Relaxed structures from a DFT study of these cases, among others:
- the reaction 1/2 H2(g) → H(surface) on initially bare Ir(111), after adsorbing 1.3 H per nm²
- the reaction H(g) → H(surface) on initially bare Ir(111), after adsorbing 1.3 H per nm²
- the removal of one surface atom as IrH(g) on initially bare Ir(111), after adsorbing 1.3 H per nm²
- the removal of one surface atom as Ir(g) on bare Ir(111)
- the reaction 1/2 H2(g) → H(surface) on initially bare Ir(111), after adsorbing 3.9 H per nm²
- the reaction H(g) → H(surface) on initially bare Ir(111), after adsorbing 3.9 H per nm²
- the removal of one surface atom as IrH(g) on initially bare Ir(111), after adsorbing 3.9 H per nm²
- the reaction 1/2 H2(g) → H(surface) on initially bare Ir(111), after adsorbing 5.2 H per nm²

They can include metastable forms and reference structures, such as a clean host or a free molecule. Learned potentials proposed many of the starting structures, and made any amorphous part.

The surface at one coverage (1 H and 60 Ir atoms), relaxed in r2SCAN+rVV10 with the first 24 atoms held:
61
Lattice="9.3909 0 0 -4.6954 8.1327 0 0 0 28" pbc="T T F"
Ir 3.13 0 2
Ir 7.826 0 2
Ir 0.783 1.356 2
Ir 5.478 1.356 2
Ir -1.565 2.711 2
Ir 3.13 2.711 2
Ir 0.783 4.066 2
Ir 5.478 4.066 2
Ir -1.565 5.422 2
Ir 3.13 5.422 2
Ir -3.913 6.777 2
Ir 0.783 6.777 2
Ir 1.565 0 4.213
Ir 6.261 0 4.213
Ir -0.783 1.356 4.213
Ir 3.913 1.356 4.213
Ir 1.565 2.711 4.213
Ir 6.261 2.711 4.213
Ir -0.783 4.066 4.213
Ir 3.913 4.066 4.213
Ir -3.13 5.422 4.213
Ir 1.565 5.422 4.213
Ir -0.783 6.777 4.213
Ir 3.913 6.777 4.213
Ir 0.01 0 6.405
Ir 4.695 0 6.417
Ir 2.347 1.356 6.417
Ir 7.044 1.356 6.417
Ir 0.002 2.711 6.418
Ir 4.691 2.719 6.405
Ir -2.348 4.067 6.418
Ir 2.348 4.065 6.418
Ir -0.005 5.413 6.404
Ir 4.697 5.421 6.418
Ir -2.348 6.776 6.418
Ir 2.349 6.776 6.417
Ir 3.134 0 8.622
Ir 7.819 0 8.625
Ir 5.482 1.349 8.625
Ir 0.779 1.352 8.627
Ir 3.136 2.709 8.628
Ir 7.825 2.708 8.622
Ir 0.782 4.072 8.628
Ir 5.478 4.061 8.627
Ir -1.559 5.424 8.628
Ir 3.129 5.425 8.622
Ir 0.786 6.783 8.625
Ir 5.474 6.781 8.628
Ir 1.567 -0.001 10.795
Ir -0.773 1.361 10.787
Ir 3.904 1.361 10.788
Ir 1.566 2.711 10.793
Ir 6.26 2.721 10.787
Ir -0.783 4.065 10.795
Ir 3.913 4.067 10.794
Ir -3.13 5.422 10.793
Ir 1.565 5.412 10.787
Ir -0.791 6.772 10.786
Ir 3.922 6.772 10.787
Ir 6.261 0 10.876
H 6.265 0.01 12.46

A gas (1 H and 1 Ir atoms, net moment 2 μB), relaxed in r2SCAN+rVV10:
2
pbc="F F F"
Ir 0.052 0.032 -0.769
H -0.052 -0.032 0.769

The surface at one coverage (3 H and 60 Ir atoms), relaxed in r2SCAN+rVV10 with the first 24 atoms held:
63
Lattice="9.3909 0 0 -4.6954 8.1327 0 0 0 28" pbc="T T F"
Ir 3.13 0 2
Ir 7.826 0 2
Ir 0.783 1.356 2
Ir 5.478 1.356 2
Ir -1.565 2.711 2
Ir 3.13 2.711 2
Ir 0.783 4.066 2
Ir 5.478 4.066 2
Ir -1.565 5.422 2
Ir 3.13 5.422 2
Ir -3.913 6.777 2
Ir 0.783 6.777 2
Ir 1.565 0 4.213
Ir 6.261 0 4.213
Ir -0.783 1.356 4.213
Ir 3.913 1.356 4.213
Ir 1.565 2.711 4.213
Ir 6.261 2.711 4.213
Ir -0.783 4.066 4.213
Ir 3.913 4.066 4.213
Ir -3.13 5.422 4.213
Ir 1.565 5.422 4.213
Ir -0.783 6.777 4.213
Ir 3.913 6.777 4.213
Ir 4.695 0.001 6.423
Ir 2.349 1.356 6.423
Ir 7.043 1.355 6.389
Ir -0.001 2.712 6.423
Ir 4.695 2.71 6.424
Ir -2.346 4.066 6.423
Ir 2.348 4.066 6.389
Ir 0 5.421 6.424
Ir 4.695 5.423 6.423
Ir -2.348 6.777 6.391
Ir 2.349 6.777 6.423
Ir 4.695 8.132 6.424
Ir 7.825 0.004 8.634
Ir 0.783 1.357 8.62
Ir 5.482 1.356 8.634
Ir 3.129 2.715 8.634
Ir 7.824 2.708 8.633
Ir 0.786 4.067 8.634
Ir 5.479 4.067 8.62
Ir -1.566 5.425 8.634
Ir 3.129 5.42 8.633
Ir -3.91 6.778 8.634
Ir 0.784 6.779 8.619
Ir -1.566 8.131 8.634
Ir 1.564 0.003 10.786
Ir -0.78 1.357 10.787
Ir 1.564 2.71 10.788
Ir 6.26 2.713 10.787
Ir 3.916 4.067 10.787
Ir 1.565 5.425 10.787
Ir 6.26 5.42 10.788
Ir -0.779 6.778 10.786
Ir 1.565 8.131 10.788
Ir 3.912 1.356 10.891
Ir -0.783 4.067 10.891
Ir 3.913 6.777 10.891
H 3.898 1.345 12.476
H -0.783 4.091 12.476
H 3.933 6.772 12.476

The surface at one coverage (4 H and 60 Ir atoms), relaxed in r2SCAN+rVV10 with the first 24 atoms held:
64
Lattice="9.3909 0 0 -4.6954 8.1327 0 0 0 28" pbc="T T F"
Ir 3.13 0 2
Ir 7.826 0 2
Ir 0.783 1.356 2
Ir 5.478 1.356 2
Ir -1.565 2.711 2
Ir 3.13 2.711 2
Ir 0.783 4.066 2
Ir 5.478 4.066 2
Ir -1.565 5.422 2
Ir 3.13 5.422 2
Ir -3.913 6.777 2
Ir 0.783 6.777 2
Ir 1.565 0 4.213
Ir 6.261 0 4.213
Ir -0.783 1.356 4.213
Ir 3.913 1.356 4.213
Ir 1.565 2.711 4.213
Ir 6.261 2.711 4.213
Ir -0.783 4.066 4.213
Ir 3.913 4.066 4.213
Ir -3.13 5.422 4.213
Ir 1.565 5.422 4.213
Ir -0.783 6.777 4.213
Ir 3.913 6.777 4.213
Ir -0.004 0.006 6.41
Ir 4.692 0.006 6.41
Ir 2.356 1.355 6.411
Ir 7.051 1.355 6.411
Ir -0.004 2.703 6.41
Ir 4.691 2.703 6.409
Ir -2.352 4.073 6.41
Ir 2.344 4.073 6.41
Ir 0.008 5.421 6.41
Ir 4.703 5.421 6.41
Ir -2.352 6.769 6.409
Ir 2.344 6.77 6.409
Ir 3.135 0.007 8.627
Ir 7.831 0.007 8.628
Ir 0.775 1.355 8.628
Ir 5.471 1.355 8.628
Ir -1.561 2.704 8.628
Ir 3.135 2.704 8.628
Ir 0.788 4.074 8.628
Ir 5.483 4.073 8.627
Ir -1.573 5.422 8.628
Ir 3.123 5.422 8.628
Ir -3.908 6.77 8.628
Ir 0.787 6.77 8.628
Ir 1.567 0.001 10.773
Ir 6.262 0.001 10.773
Ir 1.566 2.712 10.773
Ir 6.261 2.712 10.773
Ir -0.781 4.067 10.773
Ir 3.915 4.067 10.773
Ir -0.782 6.779 10.773
Ir 3.914 6.779 10.773
Ir -0.782 1.356 10.88
Ir 3.914 1.356 10.88
Ir -3.129 5.422 10.88
Ir 1.566 5.422 10.88
H -0.771 1.364 12.465
H 3.926 1.369 12.464
H -3.12 5.436 12.465
H 1.572 5.43 12.465

The surface at one coverage (6 H and 60 Ir atoms), relaxed in r2SCAN+rVV10 with the first 24 atoms held:
66
Lattice="9.3909 0 0 -4.6954 8.1327 0 0 0 28" pbc="T T F"
Ir 3.13 0 2
Ir 7.826 0 2
Ir 0.783 1.356 2
Ir 5.478 1.356 2
Ir -1.565 2.711 2
Ir 3.13 2.711 2
Ir 0.783 4.066 2
Ir 5.478 4.066 2
Ir -1.565 5.422 2
Ir 3.13 5.422 2
Ir -3.913 6.777 2
Ir 0.783 6.777 2
Ir 1.565 0 4.213
Ir 6.261 0 4.213
Ir -0.783 1.356 4.213
Ir 3.913 1.356 4.213
Ir 1.565 2.711 4.213
Ir 6.261 2.711 4.213
Ir -0.783 4.066 4.213
Ir 3.913 4.066 4.213
Ir -3.13 5.422 4.213
Ir 1.565 5.422 4.213
Ir -0.783 6.777 4.213
Ir 3.913 6.777 4.213
Ir 9.386 0.001 6.404
Ir 2.358 1.356 6.413
Ir 7.037 1.361 6.415
Ir 0.009 2.711 6.414
Ir 4.7 2.704 6.403
Ir 2.342 4.059 6.41
Ir 7.038 4.073 6.411
Ir 0.005 5.429 6.401
Ir 4.691 5.43 6.413
Ir -2.338 6.777 6.414
Ir 2.342 6.771 6.414
Ir -0.005 8.124 6.413
Ir 3.121 0.002 8.631
Ir 7.834 0.002 8.637
Ir 0.777 1.355 8.632
Ir 5.484 1.361 8.636
Ir 3.132 2.716 8.63
Ir 7.821 2.708 8.629
Ir 0.777 4.062 8.631
Ir 5.482 4.066 8.633
Ir -1.567 5.415 8.63
Ir 3.139 5.421 8.621
Ir 0.784 6.783 8.638
Ir 5.47 6.779 8.634
Ir 1.567 0.003 10.778
Ir -0.781 1.362 10.846
Ir 3.896 1.376 10.803
Ir -0.769 4.079 10.777
Ir 3.907 4.068 10.775
Ir 1.567 5.41 10.779
Ir -0.793 6.751 10.809
Ir 1.581 8.126 10.799
Ir 1.572 2.714 10.869
Ir 6.256 2.722 10.852
Ir -3.126 5.434 10.858
Ir 3.9 6.768 10.857
H -0.011 8.121 11.832
H -0.79 1.374 12.43
H 6.237 2.736 12.436
H -3.107 5.461 12.442
H 3.861 6.765 12.441
H 1.599 2.714 12.453

The surface at one coverage (9 H and 60 Ir atoms), relaxed in r2SCAN+rVV10 with the first 24 atoms held:
69
Lattice="9.3909 0 0 -4.6954 8.1327 0 0 0 28" pbc="T T F"
Ir 3.13 0 2
Ir 7.826 0 2
Ir 0.783 1.356 2
Ir 5.478 1.356 2
Ir -1.565 2.711 2
Ir 3.13 2.711 2
Ir 0.783 4.066 2
Ir 5.478 4.066 2
Ir -1.565 5.422 2
Ir 3.13 5.422 2
Ir -3.913 6.777 2
Ir 0.783 6.777 2
Ir 1.565 0 4.213
Ir 6.261 0 4.213
Ir -0.783 1.356 4.213
Ir 3.913 1.356 4.213
Ir 1.565 2.711 4.213
Ir 6.261 2.711 4.213
Ir -0.783 4.066 4.213
Ir 3.913 4.066 4.213
Ir -3.13 5.422 4.213
Ir 1.565 5.422 4.213
Ir -0.783 6.777 4.213
Ir 3.913 6.777 4.213
Ir 4.691 0 6.394
Ir 2.342 1.354 6.421
Ir 7.038 1.356 6.421
Ir -0.005 2.71 6.396
Ir 4.7 2.719 6.4
Ir 2.345 4.064 6.424
Ir 7.039 4.068 6.423
Ir -0.007 5.421 6.399
Ir 4.689 5.421 6.395
Ir -2.352 6.775 6.423
Ir 2.345 6.779 6.424
Ir -4.691 8.124 6.404
Ir 3.132 0.004 8.618
Ir 7.831 0.001 8.625
Ir 0.782 1.357 8.634
Ir 5.476 1.356 8.632
Ir -1.564 2.707 8.619
Ir 3.138 2.711 8.622
Ir 0.785 4.068 8.632
Ir 5.472 4.063 8.631
Ir -1.553 5.423 8.615
Ir 3.127 5.422 8.629
Ir 0.785 6.777 8.63
Ir 5.473 6.78 8.632
Ir 6.263 0.003 10.836
Ir 3.915 1.339 10.789
Ir -0.781 1.373 10.79
Ir 1.568 2.711 10.835
Ir -0.792 4.055 10.791
Ir 3.905 4.058 10.816
Ir -3.083 5.424 10.785
Ir -0.791 6.792 10.791
Ir 3.905 6.787 10.815
Ir 1.625 0.004 10.927
Ir 6.32 2.71 10.926
Ir 1.6 5.423 10.918
H 0.054 0.005 11.841
H 4.748 2.708 11.84
H 0.049 5.422 11.834
H 4.712 5.421 11.828
H 6.267 0.005 12.421
H 1.542 2.712 12.42
H 1.983 5.421 12.45
H 6.708 2.732 12.459
H -2.681 8.127 12.46

The surface at one coverage (9 H and 60 Ir atoms), relaxed in r2SCAN+rVV10 with the first 24 atoms held:
69
Lattice="9.3909 0 0 -4.6954 8.1327 0 0 0 28" pbc="T T F"
Ir 3.13 0 2
Ir 7.826 0 2
Ir 0.783 1.356 2
Ir 5.478 1.356 2
Ir -1.565 2.711 2
Ir 3.13 2.711 2
Ir 0.783 4.066 2
Ir 5.478 4.066 2
Ir -1.565 5.422 2
Ir 3.13 5.422 2
Ir -3.913 6.777 2
Ir 0.783 6.777 2
Ir 1.565 0 4.213
Ir 6.261 0 4.213
Ir -0.783 1.356 4.213
Ir 3.913 1.356 4.213
Ir 1.565 2.711 4.213
Ir 6.261 2.711 4.213
Ir -0.783 4.066 4.213
Ir 3.913 4.066 4.213
Ir -3.13 5.422 4.213
Ir 1.565 5.422 4.213
Ir -0.783 6.777 4.213
Ir 3.913 6.777 4.213
Ir 0.004 0.007 6.408
Ir 2.353 1.363 6.408
Ir 7.043 1.355 6.403
Ir 0.004 2.719 6.408
Ir 4.686 2.711 6.408
Ir 2.348 4.066 6.393
Ir 7.035 4.066 6.409
Ir 0.004 5.414 6.408
Ir 4.686 5.422 6.407
Ir -2.348 6.777 6.403
Ir 2.353 6.769 6.407
Ir 0.004 8.126 6.409
Ir 7.826 0.004 8.643
Ir 0.776 1.344 8.627
Ir 5.482 1.353 8.643
Ir 3.132 2.709 8.632
Ir 7.822 2.709 8.642
Ir 0.78 4.067 8.632
Ir 5.492 4.067 8.628
Ir -1.569 5.424 8.643
Ir 3.132 5.425 8.631
Ir -3.91 6.78 8.643
Ir 0.776 6.79 8.628
Ir -1.565 8.129 8.642
Ir 1.568 0.012 10.832
Ir -0.774 1.364 10.832
Ir 3.904 1.373 10.845
Ir 1.573 2.725 10.771
Ir 6.251 2.716 10.831
Ir -0.763 4.067 10.845
Ir 3.897 4.068 10.77
Ir 1.574 5.409 10.77
Ir 6.251 5.419 10.832
Ir -0.773 6.772 10.831
Ir 3.904 6.762 10.846
Ir 1.568 8.123 10.832
H 1.571 0.032 12.416
H -0.758 1.377 12.416
H 3.894 1.399 12.429
H 6.237 2.728 12.415
H -0.735 4.071 12.429
H 6.237 5.415 12.416
H 3.896 6.748 12.429
H -0.756 6.766 12.415
H 1.57 8.109 12.416

The surface at one coverage (12 H and 60 Ir atoms), relaxed in r2SCAN+rVV10 with the first 24 atoms held:
72
Lattice="9.3909 0 0 -4.6954 8.1327 0 0 0 28" pbc="T T F"
Ir 3.13 0 2
Ir 7.826 0 2
Ir 0.783 1.356 2
Ir 5.478 1.356 2
Ir -1.565 2.711 2
Ir 3.13 2.711 2
Ir 0.783 4.066 2
Ir 5.478 4.066 2
Ir -1.565 5.422 2
Ir 3.13 5.422 2
Ir -3.913 6.777 2
Ir 0.783 6.777 2
Ir 1.565 0 4.213
Ir 6.261 0 4.213
Ir -0.783 1.356 4.213
Ir 3.913 1.356 4.213
Ir 1.565 2.711 4.213
Ir 6.261 2.711 4.213
Ir -0.783 4.066 4.213
Ir 3.913 4.066 4.213
Ir -3.13 5.422 4.213
Ir 1.565 5.422 4.213
Ir -0.783 6.777 4.213
Ir 3.913 6.777 4.213
Ir 0.004 0.001 6.401
Ir 7.035 1.343 6.414
Ir 2.341 1.353 6.393
Ir -0.005 2.715 6.404
Ir 4.688 2.708 6.408
Ir 2.355 4.063 6.414
Ir 7.04 4.06 6.412
Ir 0.007 5.415 6.411
Ir 4.688 5.415 6.415
Ir -2.35 6.777 6.413
Ir 2.354 6.78 6.408
Ir 0.002 8.13 6.414
Ir 7.825 0 8.628
Ir 0.786 1.35 8.595
Ir 5.481 1.353 8.624
Ir -1.565 2.723 8.616
Ir 3.141 2.716 8.621
Ir 0.779 4.069 8.613
Ir 5.478 4.07 8.636
Ir -1.564 5.424 8.639
Ir 3.132 5.421 8.629
Ir -3.905 6.78 8.622
Ir 0.789 6.788 8.628
Ir -1.568 8.129 8.617
Ir -0.749 1.398 10.794
Ir 3.904 1.352 10.78
Ir 1.545 2.709 10.773
Ir 6.279 2.708 10.819
Ir 1.554 5.429 10.799
Ir -0.778 6.793 10.821
Ir 3.933 6.775 10.798
Ir 1.608 0.046 10.889
Ir -0.733 4.079 10.888
Ir -3.137 5.473 10.872
Ir 6.218 0.008 10.994
Ir 3.927 4.101 10.988
H 0.051 0.025 11.827
H -2.308 4.1 11.816
H 7.132 1.343 11.861
H 4.68 2.699 11.857
H 2.352 3.978 11.855
H 2.354 6.795 11.859
H 1.985 0.181 12.42
H -0.402 4.113 12.435
H -3.224 5.758 12.424
H -0.8 6.734 12.402
H 5.774 0.053 12.503
H 4.14 4.514 12.492

The surface at one coverage (12 H and 60 Ir atoms), relaxed in r2SCAN+rVV10 with the first 24 atoms held:
72
Lattice="9.3909 0 0 -4.6954 8.1327 0 0 0 28" pbc="T T F"
Ir 3.13 0 2
Ir 7.826 0 2
Ir 0.783 1.356 2
Ir 5.478 1.356 2
Ir -1.565 2.711 2
Ir 3.13 2.711 2
Ir 0.783 4.066 2
Ir 5.478 4.066 2
Ir -1.565 5.422 2
Ir 3.13 5.422 2
Ir -3.913 6.777 2
Ir 0.783 6.777 2
Ir 1.565 0 4.213
Ir 6.261 0 4.213
Ir -0.783 1.356 4.213
Ir 3.913 1.356 4.213
Ir 1.565 2.711 4.213
Ir 6.261 2.711 4.213
Ir -0.783 4.066 4.213
Ir 3.913 4.066 4.213
Ir -3.13 5.422 4.213
Ir 1.565 5.422 4.213
Ir -0.783 6.777 4.213
Ir 3.913 6.777 4.213
Ir 0 0 6.402
Ir 4.695 0 6.401
Ir 2.348 1.355 6.401
Ir 7.043 1.355 6.402
Ir 0 2.711 6.402
Ir 4.695 2.711 6.402
Ir -2.348 4.066 6.402
Ir 2.348 4.066 6.401
Ir 0 5.422 6.402
Ir 4.695 5.422 6.402
Ir -2.348 6.777 6.402
Ir 2.348 6.777 6.401
Ir 3.131 0.001 8.638
Ir 7.826 0.001 8.638
Ir 0.783 1.356 8.638
Ir 5.478 1.356 8.638
Ir -1.565 2.711 8.638
Ir 3.131 2.711 8.638
Ir 0.783 4.067 8.638
Ir 5.478 4.067 8.638
Ir -1.565 5.422 8.638
Ir 3.131 5.422 8.638
Ir -3.913 6.778 8.638
Ir 0.783 6.778 8.638
Ir 1.566 0.002 10.821
Ir 6.261 0.002 10.821
Ir -0.782 1.357 10.821
Ir 3.914 1.357 10.821
Ir 1.566 2.712 10.821
Ir 6.261 2.712 10.821
Ir -0.782 4.068 10.821
Ir 3.914 4.068 10.821
Ir -3.129 5.423 10.821
Ir 1.566 5.423 10.821
Ir -0.782 6.779 10.821
Ir 3.914 6.779 10.821
H 1.568 0.006 12.405
H 6.264 0.006 12.405
H -0.779 1.362 12.405
H 3.916 1.361 12.405
H 1.568 2.717 12.405
H 6.264 2.717 12.405
H -0.779 4.072 12.405
H 3.916 4.072 12.405
H -3.127 5.428 12.405
H 1.568 5.428 12.405
H -0.779 6.783 12.405
H 3.916 6.784 12.405

The surface at one coverage (18 H and 60 Ir atoms), relaxed in r2SCAN+rVV10 with the first 24 atoms held:
78
Lattice="9.3909 0 0 -4.6954 8.1327 0 0 0 28" pbc="T T F"
Ir 3.13 0 2
Ir 7.826 0 2
Ir 0.783 1.356 2
Ir 5.478 1.356 2
Ir -1.565 2.711 2
Ir 3.13 2.711 2
Ir 0.783 4.066 2
Ir 5.478 4.066 2
Ir -1.565 5.422 2
Ir 3.13 5.422 2
Ir -3.913 6.777 2
Ir 0.783 6.777 2
Ir 1.565 0 4.213
Ir 6.261 0 4.213
Ir -0.783 1.356 4.213
Ir 3.913 1.356 4.213
Ir 1.565 2.711 4.213
Ir 6.261 2.711 4.213
Ir -0.783 4.066 4.213
Ir 3.913 4.066 4.213
Ir -3.13 5.422 4.213
Ir 1.565 5.422 4.213
Ir -0.783 6.777 4.213
Ir 3.913 6.777 4.213
Ir 4.697 -0.001 6.403
Ir 2.349 1.355 6.397
Ir 7.043 1.355 6.406
Ir -0.002 2.711 6.401
Ir 4.696 2.711 6.402
Ir 2.349 4.067 6.404
Ir 7.042 4.065 6.406
Ir 0 5.422 6.404
Ir 4.694 5.42 6.408
Ir -2.349 6.776 6.398
Ir 2.348 6.776 6.404
Ir 4.694 8.13 6.401
Ir 3.13 0 8.611
Ir 7.824 0 8.625
Ir 0.786 1.354 8.604
Ir 5.479 1.355 8.619
Ir 3.128 2.712 8.619
Ir 7.823 2.711 8.629
Ir 0.786 4.068 8.612
Ir 5.478 4.068 8.625
Ir -1.568 5.422 8.62
Ir 3.131 5.423 8.637
Ir 0.784 6.779 8.619
Ir 5.478 6.775 8.618
Ir 1.532 0.013 10.836
Ir -0.734 1.369 10.836
Ir 3.919 1.38 10.834
Ir 1.545 2.68 10.834
Ir -0.754 4.065 10.836
Ir -0.772 6.748 10.836
Ir 6.21 0.001 10.891
Ir 6.223 2.697 10.902
Ir 3.926 4.014 10.891
Ir 1.504 5.423 10.898
Ir -3.104 5.466 10.89
Ir 3.946 6.826 10.89
H -1.564 8.117 11.738
H 7.123 1.336 11.784
H -2.318 4.047 11.783
H 2.352 4.084 11.783
H 4.639 5.409 11.795
H 2.391 6.736 11.794
H 1.384 0.031 12.41
H -0.544 1.422 12.406
H 3.962 1.52 12.41
H 1.485 2.493 12.403
H -0.55 3.997 12.404
H -2.95 5.723 12.44
H -0.71 6.577 12.407
H 4.071 7.098 12.441
H 1.21 8.129 12.44
H 5.983 2.693 12.461
H 4.042 3.799 12.452
H 1.247 5.416 12.456
